First-principles data

A Ga atom (bonded to 4 O; 3.83 Å from the defect) at an O vacancy holding one H (charge -1; as H on metal; the missing O was bonded to 3 Ga; nearest metals Ga at 1.7 Å, Ga at 1.9 Å, Ga at 2.3 Å, Ga at 3.4 Å and Ga at 3.6 Å) in amorphous-phase Ga2O3 was studied in DFT (r2SCAN) (remark: such values missed their lab check; a learned potential made the glass; metals trap two of the electrons, and in HSE06 such forms are almost never as stable as charge +1), where its nuclear quadrupole coupling constant C_Q of ⁷¹Ga equals 23.8 MHz and its EFG tensor asymmetry equals 0.49.

A Ga atom (bonded to 4 O; 3.95 Å from the defect) at an O vacancy holding two H (charge +2; as one H on metal and a hydroxyl; the missing O was bonded to 2 In and 1 Zn; nearest metals In at 2.1 Å, In at 2.1 Å, Zn at 2.6 Å, Zn at 3.6 Å and Zn at 3.6 Å) in amorphous InGaZnO4 of low density (5.53 g/cm³) was studied in DFT (r2SCAN) (remark: such values missed their lab check; a learned potential made the glass), where its nuclear quadrupole coupling constant C_Q of ⁷¹Ga equals -24.5 MHz and its EFG tensor asymmetry equals 0.51.

A Ga atom (bonded to 4 O; 3.50 Å from the defect) at an O vacancy holding one H (charge +1; as H on metal; the missing O was bonded to 1 In, 1 Ga and 2 Zn; nearest metals Ga at 1.7 Å, Zn at 2.1 Å, Zn at 2.3 Å, In at 2.8 Å and Ga at 3.5 Å) in amorphous In-Ga-Zn-O (In:Ga:Zn = 1:3:2) was studied in HSE06 on r2SCAN geometries (remark: such values missed their lab check; a learned potential made the glass; the sign means little, as η is near 1), where its nuclear quadrupole coupling constant C_Q of ⁷¹Ga equals 14.0 MHz.

A Ga atom (bonded to 4 O at 1.83 to 1.91 Å) in amorphous In-Ga-Zn-O (In:Ga:Zn = 2:1:1) (pristine, quenched model 6) was studied in r2SCAN with semicore states (remark: such values missed their lab check; a learned potential made the glass), where its nuclear quadrupole coupling constant C_Q of ⁷¹Ga equals -16.7 MHz.